| Formula | Symmetry | Case | Method | Remark | Result |
|---|---|---|---|---|---|
| alpha-Al2O3 | R-3c | C on Al's site next to F on O's site, charge +2 | r²SCAN | such values missed their lab check | initial-state chemical shift of the O 1s binding energy with respect to the defect-free host, averaged over 2 atoms located 1.6 Å from the center of the defect 3.31 eV; initial-state ΔBE(O 1s) vs. defect-free crystal (single atom at r = 2.3 Å from defect center) -0.36 eV; initial-state O 1s BE shift vs. pristine bulk (one atom at 2.4 Å from the defect center, lower-valued of 2 distinct environments there) -0.35 eV; initial-state ΔE_B(O 1s) w.r.t. perfect crystal (one atom at r = 2.4 Å from defect center, higher-valued of 2 site types at this r) 3.25 eV; initial-state ΔBE(O 1s) vs. defect-free crystal (single atom at r = 2.5 Å from defect center) 1.08 eV; initial-state O 1s BE shift vs. pristine bulk (one atom at 3.5 Å from the defect center, lower-valued of 2 distinct environments there) 0.35 eV |
| OH-terminated bixbyite In2O3(111) with a bridging OH density of 3.4 nm⁻² | - | Mo atom (in ClMoO2; bonded to 2 O and Cl, and to O of the surface) of the adsorbed product of the step O-H* + MoO2Cl2 → O-MoO2Cl* + HCl, coverage 0.56 per nm² | HSE06 ΔSCF on r²SCAN+rVV10 geometries | its lab check passed, but had no case like this; its calibration, in a metal, may not carry over; the product may have lower forms; less sure, as electrons probably drifted into a level that the hole pulls down; functionals disagree widely; less sure for a transition metal in a compound | Mo 3d5/2 BE (vs. E_vac of the adsorbate-free surface, one-point calibration to experiment) 237.86 eV |
| indium zinc oxide (amorphous, 1 In per 1 Zn) | - | Zn atom (bonded to 4 O; 2.09 Å from the defect) at an O vacancy holding one H (charge +1; as H on metal; the missing O was bonded to 2 In and 1 Zn; nearest metals In at 2.0 Å, Zn at 2.1 Å, In at 2.2 Å, In at 3.1 Å and Zn at 3.7 Å) | r²SCAN | not checked against measurements; a learned potential made the glass; without the cell's charged background, about 0.2 eV higher per unit of positive charge; with the core hole its sign may differ | initial-state Zn 1s core-level binding energy shift relative to the Zn average in the defect-free film 0.25 eV; Zn 1s binding energy shift without final-state effects, relative to the same atom in the absence of the defect 0.42 eV |
| MoI3 adsorbed on Si-terminated tetragonal MoSi2(112) | - | - | r²SCAN+rVV10//rev-vdW-DF2 | the same calculation in rev-vdW-DF2 missed its lab check | adsorption energy, with more negative values meaning stronger binding -5.51 eV; formation energy referenced to solid Mo and gas-phase HI and H2 -5.10 eV |
| Si | - | complex of the N interstitial and the H interstitial, charge 0, C1 symmetry, local vibrational mode: the 2nd highest of 4, a bend or wag of H across its bond to N | r²SCAN | the structure may be metastable in r2SCAN | harmonic wavenumber ν̃ 1252 cm^-1; harmonic wavenumber for a supercell of 64 lattice sites with single-k-point sampling 1241 cm^-1; harmonic frequency ω with nitrogen-15 substituted for the defect's nitrogen-14 atom 1247 cm^-1 |
| production of NH2⁻ plus ReO2 by dissociative attachment of a free electron to vapor-phase ReO2(NH2) | - | - | PBE0-D3(BJ)//ωB97X-D3(BJ) | not checked against measurements | thermochemical threshold E_th(0 K) 4.02 eV |
| clean TiN(100) surface | - | tricarbonyl(trimethylenemethane)ruthenium adsorbed on a full inhibitor layer of pyridine (bound by pyridine → C5H4N* + ½ H2; 4.5 per nm²), 1.78 nm² cell, gas at 10 Pa | transition-state theory on r²SCAN+rVV10 | not checked against measurements; its electronic state is in doubt; with estimated vibrations | log10 of the fractional coverage of physisorbed or chemisorbed intact molecules in equilibrium with the gas at 250 °C, not counting reactions -10.4 |
| the gas-phase dissociative ionization e⁻ + RuI(CO)2 → Ru(CO)2 + I⁺ + 2 e⁻ | - | - | r²SCAN-D4//ωB97X-D3(BJ) | not checked against measurements; includes a large, rough spin-orbit shift | thermochemical threshold E_th(0 K) 13.33 eV |